Computed values

1. La3CuO6 (P2/m), (110) slab, 6.3-Å-thick slab: r2SCAN meta-GGA specific surface energy 0.78 J/m²
2. Sr2Bi2O2Te3 (C2/m), (010) slab, 8.5-Å-thick slab: r2SCAN+D4 specific surface energy 0.57 J/m²
3. Ti6InSb2 (P-62m), (10-10) slab, 18.8-Å-thick slab: GGA-PBEsol specific surface energy 1.78 J/m²
4. RbZnI3 (C2/m), (001) slab, 5.8-Å-thick slab: HSE06 hybrid DFT specific surface energy 0.03 J/m²
5. Hf2RuPdBi2 (I-42d), (010) slab, 9.0-Å-thick slab: HSE06 hybrid DFT (remark: doubtful: it includes the strain energy of another functional's geometry) specific surface energy 1.41 J/m²
6. MoNi8 (I4/mmm), (100) slab, 3.7-Å-thick slab: MACE-MPA-0 (machine-learned potential) specific surface energy 2.32 J/m²
7. Y2Pt2Sn (P4/mbm), (100) surface, 11.4 Å film: HISS+SOC (remark: doubtful: it includes the strain energy of another functional's geometry) specific surface energy 1.46 J/m²
8. SrMg2As2 (P-3m1), (10-11) slab, 10.1-Å-thick slab: HSE06 hybrid DFT specific surface energy 0.52 J/m²
9. Pt2AgB (P21/m), (110) surface, 12.5 Å film: AM05 (remark: doubtful: it includes the strain energy of another functional's geometry) specific surface energy 1.68 J/m²
10. LiAgC2 (P-6m2), (11-20) surface, 9.4 Å film: optB88-vdW (remark: doubtful: it includes the strain energy of another functional's geometry) specific surface energy 0.43 J/m²
11. CrTi2MoN4 (P3m1), (11-20) slab, 7.0-Å-thick slab: r2SCAN meta-GGA (remark: doubtful: it includes the strain energy of another functional's geometry) specific surface energy 2.33 J/m²
12. NdCuSi (P63/mmc), (11-20) slab, 4.1-Å-thick slab: PBEsol+SOC specific surface energy 1.43 J/m²